Computed values

Within DFT (PBE), ordered GaP$_{0.25}$As$_{0.75}$ (space group I-42m, No. 121) (constrained to the In$_{4}$PAs$_{3}$ lattice) is found to have a mean distance to the nearest neighbour of 2.624 Å and a mean distance from the Ga site to its 4 nearest neighbours of 2.655 Å.